reaction TaCl5(g) + 13/2 SiHCl3(g) → TaSi2(s) + 9/2 SiCl4(g) + 13/2 HCl(g)
functional: ωB97M(2) with measured sublimation enthalpies and rev-vdW-DF2's formation energy of the solid
remark: the same calculation in ωB97M-V missed its lab check
reaction enthalpy at 298 K: 3.28 eV

Ta(CH3CH(CH2)CH3)F4* + H* → TaF4* + CH3CH(CH3)CH3* on the Al-terminated Al3Ta(110) surface
functional: harmonic transition-state theory on RPBE//rev-vdW-DF2
remark: a lower minimum lies just before the saddle
log10 of the forward rate constant in s⁻¹ (200 °C, per site at unit coverages): 11.8
log10 of the forward rate constant in s⁻¹ (300 °C, per site at unit coverages): 12.1
log10 of the forward rate constant in s⁻¹ (400 °C, per site at unit coverages): 12.3

substitutional Ag on the Rh site 0.5 Å below the Si-terminated (011) surface of MnP-type RhSi, axes b < a < c
functional: r2SCAN+rVV10 on rescaled rev-vdW-DF2 geometries
remark: the same calculation in rev-vdW-DF2 missed its lab check on pure metals
substitution energy (Ag taken from solid Ag, Rh returned to solid Rh): 1.78 eV
segregation energy (from the like site 3.3 Å deep, negative if this site is favored): -0.45 eV

α-cristobalite SiO2(101) with a single-silanol density of 4.9 × 10^14 cm⁻², etch step (*O)3Si(OH) + HF(g) → (*O)2SiF(OH) + *OH (HF breaking the Si-O back bond, with a neighbouring group of the surface as the proton's relay), 1.63 nm² cell
functional: rev-vdW-DF2//r2SCAN+rVV10
remark: not checked against measurements
adsorption energy before reaction (negative if bound): -0.65 eV
reaction energy (from the separated reactants to the product): 0.30 eV
reaction energy (from the separated reactants to the product, at the best site found): -0.33 eV

amorphous Ga2O3, O atom (bonded to 3 Ga at 1.86 to 2.09 Å), defect-free, quenched sample 1
functional: LAK on r2SCAN geometries
remark: such values missed their lab check; a learned potential made the glass; the sign means little, as η is near 1
quadrupole coupling C_Q of ¹⁷O: -4.54 MHz

Cr–Sb pair (neutral atoms, isolated), lowest electronic state found, positive if the Sb end is positive
functional: scalar-relativistic r2SCAN
dipole moment (0.3 Å apart): 1.45 D
dipole moment (0.35 Å apart): 2.01 D
dipole moment (0.4 Å apart): 0.19 D
dipole moment (0.45 Å apart): -0.41 D
dipole moment (0.5 Å apart): -0.57 D
dipole moment (0.6 Å apart): 0.18 D

gas-phase dissociation GaH3(thf)⁻ (in loosely held pieces) → GaH2(thf)⁻ (as loosely held pieces) + H, thf: tetrahydrofuran
functional: ωB97M-V//ωB97X-D3(BJ)
remark: not checked against measurements; the ion is at best metastable; a dipole-bound anion wouldn't show in this basis
dissociation energy at 0 K: 2.45 eV

pseudomorphic Ta on Rh(110)
functional: r2SCAN+rVV10
remark: this method missed its lab check on wetting; the slab's magnetism may be an artefact
energy per atom to add monolayer 1 from the unstrained bulk metal (negative if it wets): -0.57 eV
energy per atom to add monolayer 2 from the unstrained bulk metal: 0.40 eV
energy per atom to add monolayer 3 from the unstrained bulk metal: 0.22 eV
change in surface energy from the first monolayer, against the bulk metal: -0.90 J/m²
binding energy per atom of the first monolayer against free atoms (positive if bound): 8.87 eV
energy per atom to bury the first monolayer under the substrate's top layer: -0.98 eV

am-HfO2 with 6.7 F per nm² of surface, reaction Hf(CO)* + 4 F* → Hf vacancy + HfF4(CO)(g) at a top Hf atom (originally bonded to 5 F and 1 O), 1.19 nm² cell
functional: ωB97M-V//r2SCAN+rVV10
remark: not checked against measurements; a state may be metastable; one patch of a glass that a learned potential made; the surface is metastable, as it has a lower form
desorption energy of the etch product: 4.52 eV

In–Re pair (neutral atoms, isolated), lowest electronic state found, classical scattering by the repulsive part of the potential, by centre-of-mass energy
functional: scalar-relativistic MP2
remark: not checked against measurements
momentum-transfer cross section (at 100 eV): 5.55 Å²

Hf dopant on the Al sublattice at the (10-10)-plane 180° domain wall in wurtzite AlN, the zigzag inversion boundary IDB*, at +4% biaxial strain across the polar axis, charge +1, one defect per 94 Å² of wall, wall moving held flat
functional: r2SCAN+rVV10
remark: not checked against measurements
barrier for the same area of wall without the defect: 2.007 eV

bare Mo(110) vs. a-Ta2O5 (4.7 OH/nm²), initial uptake of bis(acetylacetonato)dioxomolybdenum with no inhibitor, precursor at 10 Pa
functional: transition-state theory on optB88-vdW//r2SCAN+rVV10 (no better than guessing on published processes)
remark: r2SCAN+rVV10 missed its lab check on sticking probabilities; first steps on ideal surfaces, not a film's selectivity; one patch of a glass that a learned potential made; the slab has a lower form; this approach missed its lab check on selectivity; uptake on Mo(110) may be too high; uptake on Ta2O5 may be too high
log10 of the uptake rate on Mo(110) over that on Ta2O5 (150 °C): 0.0
log10 of the uptake rate on Mo(110) over that on Ta2O5 (250 °C): 0.0
log10 of the uptake rate on Mo(110) over that on Ta2O5 (350 °C): 0.0

bare Mo(110) slab, reaction Ru(tmm)(CO)3 → Ru(tmm)(CO)2* + CO* (Ru(tmm)(CO)3 = tricarbonyl(trimethylenemethane)ruthenium) at a full inhibitor layer of acetylacetone (enol) (bound by Hacac → C5H7O2* + ½ H2; 3.3 per nm²), 1.54 nm² cell, gas at 10 Pa
functional: transition-state theory on r2SCAN+rVV10
remark: not checked against measurements; a higher saddle may lie on the way; an unconfirmed saddle; with estimated vibrations
log10 of the net rate per site in s⁻¹, ignoring competing reactions (150 °C): -29.1
log10 of the net rate per site in s⁻¹, ignoring competing reactions (250 °C): -24.1
log10 of the net rate per site in s⁻¹, ignoring competing reactions (350 °C): -20.6

bcc Mo(211) under a thin melt-quenched SiO2 layer, layer of 39 atoms per nm², mean of 2 samples, 146 Å² surface cell
functional: DFT (r2SCAN)
remark: not checked against measurements; a learned potential made the layer
fraction of reflected electrons that keep their in-plane wavevector: 0.41
fraction of electrons reflected into another band: 0.42

gaseous RuI4
functional: ωB97M-V//PBE0-D3(BJ)
ground-state spin multiplicity: 1

the gas-phase dissociative electron attachment e⁻ + Mo(NCMe)2 → Mo(NCMe)⁻ + MeCN, NCMe: acetonitrile
functional: CCSD(T)//ωB97X-D3(BJ)
remark: not checked against measurements; a ground state's spin is unsure
thermochemical threshold energy at 0 K: -0.27 eV

amorphous InGaZnO_x (In/Ga/Zn molar ratio 1/3/2), Ga atom (bonded to 4 O; 3.43 Å from the defect) at an O vacancy (charge +2; the missing O was bonded to 1 In, 1 Ga and 1 Zn; nearest metals Zn at 2.4 Å, In at 2.9 Å, Ga at 3.2 Å, Ga at 3.3 Å and Ga at 3.4 Å)
functional: DFT (r2SCAN)
remark: not checked against measurements; a learned potential made the glass; without the cell's charged background, about 0.2 eV higher per unit of positive charge; with the core hole its sign may differ
initial-state Ga 1s binding-energy shift (relative to its element's mean in the defect-free film): 0.24 eV
initial-state Ga 1s binding-energy shift (relative to the same atom without the defect): 0.18 eV

TeO(OH)2 + O channel of gas-phase TeO2(OH)2 dissociation
functional: CCSD(T)//ωB97X-D3(BJ)
remark: not checked against measurements
bond dissociation energy at 0 K: 2.27 eV

surface reaction CH3CH(CH3)CH3_ads → CH3CH(CH2)CH3_ads + H_ads on CoAl(110), Al/Co termination
functional: r2SCAN+rVV10//rev-vdW-DF2
remark: not checked against measurements; the slab's lower magnetic state isn't used
reaction energy (each species adsorbed separately): -0.36 eV

ZnO, Li substituting for Zn, net spin 1 μB at charge 0 and 0 μB at charge -1
functional: HISS + one-dimensional multiphonon theory with HSE06 coupling
remark: this level is far from its measurements; such values missed their lab check badly, and real capture can be far faster
direct multiphonon capture cross-section at 300 K (electron capture at charge 0): 1.7e-21 cm²

product complex of the gas-phase reaction Si(CH3)3(OCH3) + Si(OH)(OSiH3)3 → Si(CH3)3(OSi(OSiH3)3) + CH3OH, singlet; second reactant: a molecular model of a lone silanol; surface modeled: silica
functional: r2SCAN-D4//ωB97X-D3(BJ)
remark: not checked against measurements
enthalpy at 298 K relative to the separated reactants: -55.5 kJ/mol

two CsCl-type RhAl(110) crystals separated by 7 atomic planes of rock-salt TaN(111) with Ta termination, listed from the bottom up, matched at 8:12:8 surface cells, strained by up to 2.9%, each crystal's close-packed rows turned from the last one's by 7° then 7°
functional: r2SCAN + Landauer transport
remark: this method missed its lab check on sharp joins of pure metals; an idealized interface; a layer is distorted or partly rebuilt
specific resistance: 11.9 fΩ m²
mean electron reflection probability: 82.6 %
Landauer conductance per area: 0.06952 ×10¹⁵ S/m²

intermediate in the aqueous oxidation of the Si-Sn bond of SiF3-SnH3 (a cluster model of SiGeSn) by H2O2, 3 further explicit waters, etchant at 1 mol/L, multistep oxidation; at this point: adduct
functional: ωB97M-V/SMD//B3LYP-D4
Si-Sn Wiberg bond order (bond to the leaving group): 0.83
intrinsic atomic orbital charge on the central Si: 1.62 e
intrinsic atomic orbital charge on the leaving Sn: 0.39 e
Si-O Wiberg bond order (new bond): 0.52

Al0.75Sc0.25N (wurtzite), Y content 8.33% of cation sites, (0001) film at +2% biaxial strain, one quasi-random Al32Sc12Y4N48 cell, single domain
functional: DFT (LDA)
remark: the same calculation in r2SCAN+rVV10 missed its lab check
piezoelectric constant d33,f of a clamped film (along its normal): 19.62 pm/V

4H-SiC, Ni substituting for Si, 4H polytype, charge -1, spin 3/2, on the hexagonal site of Si, about C3v symmetry, nucleus: C with 4 Si at 1.88 to 1.89 Å, 4.75 Å from the atom with the most spin, mean of 3 alike
functional: r2SCAN on HSE06 geometries
net spin on the atom (in its Voronoi cell): 0.020 electrons

otherwise clean Si(001)-2×1, with its top layer of Ge, reaction GeH2* → GeH* + H* (decomposition of an adsorbed fragment; the group's H moves to a surface Ge atom that is two bonds from its site) bridging the two atoms of one dimer (Ge and Ge), 2.36 nm² cell
functional: transition-state theory on RPBE//r2SCAN+rVV10
remark: r2SCAN+rVV10 missed its lab check on barriers; a lower path may exist; a state with two lone dangling bonds may have a lower, spin-polarized form
log10 of the rate constant of crossing the barrier in s⁻¹ (400 °C): 6.4
log10 of the rate constant of crossing the barrier in s⁻¹ (600 °C): 7.9
log10 of the rate constant of crossing the barrier in s⁻¹ (800 °C): 8.9
log10 of the rate constant of crossing the barrier in s⁻¹ (1000 °C): 9.6

gas-phase ion-pair formation e⁻ + Ir(CNMe) → Ir⁺ + CNMe⁻ (as loosely held pieces) + e⁻, CNMe: methyl isocyanide
functional: B2GP-PLYP-D3(BJ)//ωB97X-D3(BJ)
remark: not checked against measurements; a ground state's spin is unsure
thermochemical threshold energy at 0 K: 11.95 eV

non-polar orthorhombic (Pbcn) HfO2 with Al on 12.5% of the cation sites and compensating vacancies on 3.12% of the O sites, stress-free, one quasi-random Hf28Al4O62 cell
functional: r2SCAN+rVV10
effective coordination number of Al: 5.0
mean bond length of Al: 1.871 Å
effective coordination number of Hf: 5.7
mean bond length of Hf: 2.075 Å
effective coordination number of O: 2.8
mean bond length of O: 2.043 Å

Si(111), with one H on each top Si atom, etch step (*Si)3SiH + HCl(g) → (*Si)2SiHCl + *SiH (HCl breaking the Si-Si back bond), 1.15 nm² cell
functional: RPBE//r2SCAN+rVV10
remark: not checked against measurements
adsorption energy before reaction (negative if bound): 0.04 eV
reaction energy (from the separated reactants to the product): 0.54 eV

the gas-phase dissociative ionization e⁻ + MoCl3(OMe) → MoCl2(OMe) + Cl⁺ + 2 e⁻
functional: PBE0-D3(BJ)//ωB97X-D3(BJ)
remark: not checked against measurements
thermochemical threshold energy at 0 K: 16.37 eV

alpha-Si3N4 [P31c, No. 159], As interstitial, in the growth that favours it most, with chemical potentials relative to the elements of 0 eV for As
functional: r2SCAN with HSE06 band edges
remark: a lower state may be missing; not checked against measurements
formation energy with Fermi level in mid gap: 5.73 eV

bare Mo(110) vs. a-TiO2 (4.1 OH/nm²), initial uptake of MoO2Cl2 after the inhibitor butanal (100 Pa; a full layer wherever it stays), precursor at 10 Pa
functional: transition-state theory on optB88-vdW//r2SCAN+rVV10 (no better than guessing on published processes)
remark: r2SCAN+rVV10 missed its lab check on sticking probabilities; first steps on ideal surfaces, not a film's selectivity; one patch of a glass that a learned potential made; the limits are for a further step that takes 1 s or no time; this approach missed its lab check on selectivity; uptake on Mo(110) is rough; uptake on TiO2 is rough
lower limit of log10 of the uptake rate on Mo(110) over that on TiO2 (550 °C): -10.9
upper limit of log10 of the uptake rate on Mo(110) over that on TiO2 (550 °C): -8.7